Calculated properties

* an isolated pair of neutral Xe and La atoms, lowest electronic state found, relative to the separate atoms: scalar-relativistic CCSD(T) (remark: not checked against measurements) interaction energy at a separation of 1.8 Å 25.83 eV, interaction energy at a separation of 2 Å 13.48 eV, interaction energy at a separation of 2.2 Å 7.050 eV, interaction energy at a separation of 2.4 Å 3.690 eV, interaction energy at a separation of 2.6 Å 1.838 eV, interaction energy at a separation of 2.8 Å 0.893 eV
* Y + Cd system (two neutral atoms in free space), lowest electronic state found, relative to the separated-atom limit: scalar-relativistic Hartree-Fock (remark: not checked against measurements) interaction energy at a separation of 0.3 Å 11050.7 eV, interaction energy at a separation of 0.35 Å 7576.9 eV, interaction energy at a separation of 0.4 Å 5296.6 eV, interaction energy at a separation of 0.45 Å 3741.8 eV, interaction energy at a separation of 0.5 Å 2730.5 eV, interaction energy at a separation of 0.6 Å 1568.5 eV
* Mn + Sb system (two neutral atoms in free space), lowest electronic state found, relative to the separated-atom limit: scalar-relativistic CCSD(T) (remark: not checked against measurements) interaction energy at a separation of 0.8 Å 391.8 eV, interaction energy at a separation of 0.9 Å 254.9 eV, interaction energy at a separation of 1 Å 168.1 eV, interaction energy at a separation of 1.1 Å 110.5 eV, interaction energy at a separation of 1.2 Å 72.29 eV, interaction energy at a separation of 1.3 Å 47.97 eV
* Ga + Ba system (two neutral atoms in free space), lowest electronic state found, relative to the separated-atom limit: scalar-relativistic PBE0 (remark: not checked against measurements) interaction energy at a separation of 2.2 Å 1.761 eV, interaction energy at a separation of 2.4 Å 0.284 eV, interaction energy at a separation of 2.6 Å -0.528 eV
* Na + Y system (two neutral atoms in free space), lowest electronic state found, relative to the separated-atom limit: scalar-relativistic r²SCAN (remark: not checked against measurements) interaction energy at a separation of 1.1 Å 57.70 eV, interaction energy at a separation of 1.2 Å 40.46 eV, interaction energy at a separation of 1.3 Å 28.43 eV, interaction energy at a separation of 1.4 Å 19.97 eV, interaction energy at a separation of 1.5 Å 14.02 eV, interaction energy at a separation of 1.6 Å 9.760 eV
* S + Fe system (two neutral atoms in free space), lowest electronic state found, relative to the separated-atom limit: scalar-relativistic r²SCAN (remark: not checked against measurements) interaction energy at a separation of 1.1 Å 34.64 eV, interaction energy at a separation of 1.2 Å 20.92 eV, interaction energy at a separation of 1.3 Å 11.91 eV, interaction energy at a separation of 1.4 Å 5.823 eV, interaction energy at a separation of 1.5 Å 1.726 eV, interaction energy at a separation of 1.6 Å -0.921 eV
* P + Tl system (two neutral atoms in free space), lowest electronic state found, relative to the separated-atom limit: scalar-relativistic CCSD(T) (remark: not checked against measurements) interaction energy at a separation of 0.5 Å 1760.0 eV, interaction energy at a separation of 0.6 Å 996.0 eV, interaction energy at a separation of 0.7 Å 600.8 eV, interaction energy at a separation of 0.8 Å 366.6 eV, interaction energy at a separation of 0.9 Å 225.1 eV
* Ni + Cd system (two neutral atoms in free space), lowest electronic state found, relative to the separated-atom limit: scalar-relativistic PBE0 (remark: not checked against measurements) interaction energy at a separation of 0.7 Å 608.0 eV, interaction energy at a separation of 0.8 Å 366.7 eV, interaction energy at a separation of 0.9 Å 230.8 eV, interaction energy at a separation of 1 Å 147.7 eV, interaction energy at a separation of 1.1 Å 95.12 eV, interaction energy at a separation of 1.2 Å 61.24 eV
* B + Cd system (two neutral atoms in free space), lowest electronic state found, relative to the separated-atom limit: scalar-relativistic LDA (remark: not checked against measurements) interaction energy at a separation of 0.9 Å 63.63 eV, interaction energy at a separation of 1 Å 40.17 eV, interaction energy at a separation of 1.1 Å 25.95 eV, interaction energy at a separation of 1.2 Å 16.87 eV, interaction energy at a separation of 1.3 Å 10.91 eV, interaction energy at a separation of 1.4 Å 6.878 eV
* an isolated pair of neutral Ir and Hg atoms, lowest electronic state found, relative to the separate atoms: scalar-relativistic Hartree-Fock (remark: not checked against measurements) interaction energy at a separation of 1 Å 352.2 eV, interaction energy at a separation of 1.1 Å 224.9 eV
* Cr + Ni system (two neutral atoms in free space), lowest electronic state found, relative to the separated-atom limit: scalar-relativistic ωB97M-V (remark: not checked against measurements) interaction energy at a separation of 1.2 Å 23.12 eV, interaction energy at a separation of 1.3 Å 13.87 eV, interaction energy at a separation of 1.4 Å 8.219 eV, interaction energy at a separation of 1.5 Å 4.807 eV, interaction energy at a separation of 1.6 Å 2.731 eV, interaction energy at a separation of 1.8 Å 0.579 eV
* Si + Ca system (two neutral atoms in free space), lowest electronic state found, relative to the separated-atom limit: scalar-relativistic Hartree-Fock (remark: not checked against measurements) interaction energy at a separation of 0.45 Å 903.2 eV, interaction energy at a separation of 0.5 Å 673.1 eV, interaction energy at a separation of 0.6 Å 404.7 eV, interaction energy at a separation of 0.7 Å 265.8 eV, interaction energy at a separation of 0.8 Å 183.8 eV, interaction energy at a separation of 0.9 Å 126.8 eV
* Na + Tc system (two neutral atoms in free space), lowest electronic state found, relative to the separated-atom limit: scalar-relativistic r²SCAN (remark: not checked against measurements; r2SCAN's free Tc atom has a configuration that isn't the lowest in CCSD(T)) interaction energy at a separation of 0.8 Å 191.9 eV, interaction energy at a separation of 0.9 Å 125.6 eV, interaction energy at a separation of 1 Å 83.27 eV, interaction energy at a separation of 1.1 Å 55.35 eV, interaction energy at a separation of 1.2 Å 36.95 eV, interaction energy at a separation of 1.3 Å 24.44 eV
* B + In system (two neutral atoms in free space), lowest electronic state found, relative to the separated-atom limit: scalar-relativistic MP2 (remark: not checked against measurements) interaction energy at a separation of 0.4 Å 970.5 eV, interaction energy at a separation of 0.45 Å 717.6 eV, interaction energy at a separation of 0.5 Å 543.1 eV, interaction energy at a separation of 0.6 Å 314.0 eV, interaction energy at a separation of 0.7 Å 182.9 eV, interaction energy at a separation of 0.8 Å 109.9 eV
* K + Cd system (two neutral atoms in free space), lowest electronic state found, relative to the separated-atom limit: scalar-relativistic PBE0 (remark: not checked against measurements) interaction energy at a separation of 1.2 Å 63.67 eV, interaction energy at a separation of 1.3 Å 44.18 eV, interaction energy at a separation of 1.4 Å 30.95 eV, interaction energy at a separation of 1.5 Å 21.93 eV, interaction energy at a separation of 1.6 Å 15.77 eV, interaction energy at a separation of 1.8 Å 8.553 eV
* Ar + Hg system (two neutral atoms in free space), lowest electronic state found, relative to the separated-atom limit: scalar-relativistic PBE0 (remark: not checked against measurements) interaction energy at a separation of 0.7 Å 676.4 eV, interaction energy at a separation of 0.8 Å 407.5 eV, interaction energy at a separation of 0.9 Å 253.0 eV, interaction energy at a separation of 1 Å 162.7 eV, interaction energy at a separation of 1.1 Å 107.7 eV, interaction energy at a separation of 1.2 Å 72.73 eV
* an isolated pair of neutral Cs and Tl atoms, lowest electronic state found, relative to the separate atoms: scalar-relativistic MP2 (remark: not checked against measurements) interaction energy at a separation of 0.45 Å 6563.9 eV, interaction energy at a separation of 0.5 Å 4777.4 eV, interaction energy at a separation of 0.6 Å 2680.2 eV, interaction energy at a separation of 0.7 Å 1563.4 eV, interaction energy at a separation of 0.8 Å 962.0 eV, interaction energy at a separation of 0.9 Å 607.0 eV
* Ti + Sb system (two neutral atoms in free space), lowest electronic state found, relative to the separated-atom limit: scalar-relativistic MP2 (remark: not checked against measurements) interaction energy at a separation of 1.3 Å 49.51 eV, interaction energy at a separation of 1.4 Å 32.88 eV, interaction energy at a separation of 1.6 Å 14.08 eV, interaction energy at a separation of 2.4 Å -0.822 eV
* Be + Hf system (two neutral atoms in free space), lowest electronic state found, relative to the separated-atom limit: scalar-relativistic MP2 (remark: not checked against measurements) interaction energy at a separation of 0.45 Å 630.4 eV, interaction energy at a separation of 0.5 Å 458.6 eV, interaction energy at a separation of 0.6 Å 258.1 eV
* an isolated pair of neutral Ge and Zr atoms, lowest electronic state found, relative to the separate atoms: scalar-relativistic r²SCAN (remark: not checked against measurements) interaction energy at a separation of 0.3 Å 8172.9 eV, interaction energy at a separation of 0.35 Å 5516.0 eV, interaction energy at a separation of 0.4 Å 3819.9 eV, interaction energy at a separation of 0.45 Å 2729.2 eV, interaction energy at a separation of 0.5 Å 2017.5 eV, interaction energy at a separation of 0.6 Å 1092.5 eV
* an isolated pair of neutral Kr and W atoms, lowest electronic state found, relative to the separate atoms: scalar-relativistic PBE0 (remark: not checked against measurements) interaction energy at a separation of 0.35 Å 9066.7 eV, interaction energy at a separation of 0.4 Å 6206.8 eV, interaction energy at a separation of 0.45 Å 4381.3 eV, interaction energy at a separation of 0.5 Å 3136.2 eV, interaction energy at a separation of 0.6 Å 1642.3 eV, interaction energy at a separation of 0.7 Å 925.1 eV
* P + Cl system (two neutral atoms in free space), lowest electronic state found, relative to the separated-atom limit: scalar-relativistic MP2 (remark: not checked against measurements) interaction energy at a separation of 0.15 Å 9227.1 eV, interaction energy at a separation of 0.2 Å 5322.4 eV, interaction energy at a separation of 0.25 Å 3346.0 eV, interaction energy at a separation of 0.3 Å 2271.9 eV, interaction energy at a separation of 0.35 Å 1652.0 eV, interaction energy at a separation of 0.4 Å 1202.6 eV
* an isolated pair of neutral O and Zr atoms, lowest electronic state found, relative to the separate atoms: scalar-relativistic MP2 (remark: not checked against measurements; less sure, as one determinant describes the pair poorly) interaction energy at a separation of 0.7 Å 218.3 eV
* an isolated pair of neutral Ti and Tc atoms, lowest electronic state found, relative to the separate atoms: scalar-relativistic Hartree-Fock (remark: not checked against measurements) interaction energy at a separation of 1.2 Å 39.08 eV, interaction energy at a separation of 1.3 Å 24.03 eV, interaction energy at a separation of 1.4 Å 15.21 eV, interaction energy at a separation of 1.5 Å 10.27 eV, interaction energy at a separation of 1.6 Å 7.372 eV, interaction energy at a separation of 1.8 Å 3.903 eV